Computed values

crystal & symmetry & theory & remark & result \\
\hline
LaGa$_6$Al & P4/mmm, no. 123 & r²SCAN & - & cell length a 4.666 Å; c-axis length 7.335 Å \\
Mn$_2$Fe$_3$Ge$_3$ & R$\bar{3}$m, no. 166 & r²SCAN & doubtful & atomic volume 12.7 Å³/atom \\